Q: What does DFT-PBE give for a thortveitite-type magnesium diarsenate(110) slab (film thickness 15.5 Å)?
A: The electron affinity (EA) is 4.53 eV.

Q: What does DFT (LDA) give for the (100) surface of Y2BiO2 (I4/mmm) (7.8 Å film)?
A: The calculated electronic band gap is 0.00 eV.
In experiments on bulk Y2BiO2 (I4/mmm), the band gap is 0 eV (a metal, no gap).

Q: What does DFT-r2SCAN give for an IrBa2O4(001) slab (I4/mmm) (film thickness 13.1 Å)?
A: The mean density of states in a window of roughly ±0.2 eV centred on EF is 0.470 states/eV per atom.

Task: estimate the DFT-PBEsol result for neutral v(Nb) in NbTiCN (R3m) (28-atom cell, μi = μi(pure element)).
Answer: energy of formation 3.75 eV